{"compound": "AuAlS2", "space_group": "R-3m", "system": "+1% biaxial strain in the (0001) plane", "method": "PET-MAD-S 1.6 (machine-learned potential)", "strain energy per atom [meV atom⁻¹]": 1.701, "average of the two in-plane principal stresses (tension taken as positive) [GPa]": 1.358}
{"compound": "dititanium nitride", "space_group": "No. 59", "method": "DFT (r2SCAN)", "density of states within about 0.2 eV of the Fermi energy [states/eV per atom]": 0.747, "ħω_p (directional average) [eV]": 3.629, "product of resistivity and electron mean free path, averaged over directions [10⁻¹⁶ Ω m²]": 11.51}
{"compound": "Rb3TeF", "space_group": "No. 221", "system": "(001) plane strained biaxially by +3%", "method": "DFT (PBEsol)", "mean atomic volume [Å^3/atom]": 34}
{"compound": "Zn2Cd2STe3", "space_group": "No. 5", "method": "DFT (r2SCAN)", "mean atomic volume [Å^3/atom]": 29}